Calculated properties

1. silicon-rich amorphous SiN:H network in which H makes up 13% of the atoms (Si52N56H16 cell), reaction Si-Si + H2 → Si-H + H-Si of one molecule with one Si-Si bond, at one 2.37 Å bond picked as typical, with the attacked Si bonded to 1 H, 2 N and 1 Si, and the leaving Si to 2 N and 2 Si at angles of 105°, 115° and 124° to the bond, with the molecule beside it, before it reacts: r2SCAN+rVV10 (remark: the glass is a bond-switching model) Si–Si distance between the attacked center and the leaving atom 2.40 Å, Si···H separation of the attacked centre and the guest molecule's attacking atom 2.33 Å, r(attacking H···transferred H) 0.76 Å, distance of the transferred hydrogen atom from the leaving silicon atom 2.25 Å